W-site-doped 2H-WS₂ (P63/mmc) with an atomic ratio Fe/(W + Fe) of 4.17% (7.7×10²⁰ cm⁻³), layered bulk crystal, neutral dopants repeated periodically, lattice constants of the undoped crystal (r2SCAN+rVV10), site symmetry -6m2
functional: r²SCAN+rVV10
remark: not checked against measurements; another form is close in energy, and other methods may prefer it
mean nearest-neighbor distance of Fe: 2.425 Å
displacement of Fe from the lattice site: 0.00 Å
magnetic moment per dopant: 2.01 μB
mean nearest-neighbor distance of the replaced atom in the undoped host: 2.409 Å
mean linear lattice strain if the cell were freed: 0.001 %
lattice strain along c if the cell were freed: -0.225 %